{"compound": "ZrO2", "space_group": "P2_1/c", "system": "mode I cleavage on (010), baddeleyite structure, axes a < b < c, β = 99°, cut between atomic planes 0.08 Å apart, with O outermost on both sides", "method": "r2SCAN", "traction at a rigid opening displacement of 0.15 Å [GPa]": 22.6, "traction at a rigid opening displacement of 0.3 Å [GPa]": 35.6, "traction at a rigid opening displacement of 0.45 Å [GPa]": 41.4, "traction at a rigid opening displacement of 0.56 Å [GPa]": 42.5, "traction at a rigid opening displacement of 0.6 Å [GPa]": 42.3, "traction at a rigid opening displacement of 0.8 Å [GPa]": 38.9}